Ni2CuSn (space group F-43m), at 1.5 GPa by PBEsol+SOC -> electronic density of states near the Fermi level (within about 0.2 eV) 0.554 states/eV per atom, mean Fermi speed 6.152 10⁵ m/s
Ti3NiSi4 (space group Pmm2), at 4 GPa by AM05 -> electronic density of states near the Fermi level (within about 0.2 eV) 0.567 states/eV per atom
CoNiZnSn (space group P4mm), +1.2% biaxial strain in the (001) plane by GGA-PBEsol -> electronic density of states near the Fermi level (within about 0.2 eV) 0.591 states/eV per atom, spin polarization near the Fermi level 7.36 %, highest spin moment of any atom 0.668 μ_B
FeBC (space group P6_3mc), +1% biaxial strain in the (11-20) plane by r²SCAN+rVV10 -> electronic density of states near the Fermi level (within about 0.2 eV) 0.163 states/eV per atom, spin polarization near the Fermi level -54.53 %, highest spin moment of any atom 2.930 μ_B
RhCuAl2 (space group P4mm), +2% biaxial strain in the (001) plane, other dimensions held by r²SCAN -> electronic density of states near the Fermi level (within about 0.2 eV) 0.441 states/eV per atom, mean Fermi speed 4.942 10⁵ m/s
HfNbSe4 (space group P2/m) by GGA-PBE -> electronic density of states near the Fermi level (within about 0.2 eV) 0.431 states/eV per atom
RuCo4Ni2 (space group Cm), -1.6% biaxial strain in the (010) plane by GGA-PBEsol -> electronic density of states near the Fermi level (within about 0.2 eV) 1.346 states/eV per atom, spin polarization near the Fermi level -25.17 %, highest spin moment of any atom 1.499 μ_B, average in-plane normal stress (+ tensile, − compressive) -7.268 GPa
WReS2Se2 (space group P3m1) by rev-vdW-DF2 -> electronic density of states near the Fermi level (within about 0.2 eV) 0.525 states/eV per atom